DFT results

A surface O atom (bonded to H and Si, and to Al of the adsorbate; 3.3 Å below the adsorbate-free surface's top heavy atom) beside intact adsorbed AlCl3 on α-cristobalite SiO2(101) with OSiMe3 and OH coverages of 2.4 and 2.4 nm⁻² (adsorbed at a surface density of 0.61 × 10¹⁴ per cm²) was studied in r2SCAN on r2SCAN+rVV10 geometries (remark: one of several forms of this termination), where its ground-state Bader charge of O equals -1.54 e and its final-state Bader charge of O, including the core-hole charge equals -1.07 e.